Computed values

compound & system & method & remark & mean bond length of F bound to 3 cations (inside the film) [Å] & mean Bader charge of F bound to 3 cations (inside the film) [e] \\
\hline
free-standing (111) slab of polar orthorhombic (Pca21) HfO$_{2}$ with 5 cation layers & P ∥ c, 2 × (O → 2 F) per face, 45 Å² cell & r²SCAN+rVV10 & not checked against measurements; it may have no barrier to the lower form; only metastable & 2.29 & -0.80 \\
free-standing (101) slab of polar orthorhombic (Pca21) ZrO$_{2}$ with 8 cation layers & P ∥ c, 3 × (O → 2 F) per face, 37 Å² cell & r²SCAN+rVV10 & not checked against measurements; it may have no barrier to the lower form; only metastable & 2.25 & -0.80 \\